First-principles data

m-HfO2, Nb–O defect pair (Nb_Hf–O_i), charge -2, spin 1/2, about C1 symmetry | HSE06 hybrid DFT | total net spin on hafnium atoms 0.03 electrons | total net spin on niobium atoms 0.79 electrons | total net spin on oxygen atoms 0.19 electrons
ordered Hf0.5Zr0.5O2 (Pc, monoclinic), N–Sc defect pair (NO–ScHf), polar orthorhombic phase, Hf and Zr in alternate (001) planes, charge +1, spin 1/2, on the O site with 2 Hf and 1 Zr at a mean 2.11 Å, about C1 symmetry | DD-PBE0 on HSE06 geometries | total net spin on hafnium atoms 0.01 electrons | total net spin on nitrogen atoms 0.77 electrons | total net spin on oxygen atoms 0.22 electrons | total net spin on scandium atoms 0.00 electrons | total net spin on zirconium atoms 0.00 electrons